Crystal	Case	Method	Remark	Enthalpy relative to the separated reactants at 298 K [kJ/mol]
complex of RuHF₄ with SiF(CH₃)₃ formed when RuF₅ and SiH(CH₃)₃ exchange ligands in the gas phase	spin quartet	ωB97M-V//ωB97X-D3(BJ)	not checked against measurements	-282.1